{"formula": "NiCo2(AsO4)2", "sg": "P21/c, no. 14", "xc": "r2SCAN+U", "remark": "the magnetic order is undecided", "net spin moment [Bohr magnetons per atom]": 0.15}
{"formula": "Tc5Si3", "sg": "I4/mcm, no. 140", "xc": "DFT (r2SCAN)", "net spin moment [Bohr magnetons per atom]": 0.00}
{"formula": "Bi2O2(C2O4)", "sg": "I-42m, no. 121", "xc": "rev-vdW-DF2", "net spin moment [Bohr magnetons per atom]": 0.00}
{"formula": "ordered Cd0.25Zn0.75Se", "sg": "I-42m, no. 121", "xc": "r2SCAN+rVV10", "net spin moment [Bohr magnetons per atom]": 0.00}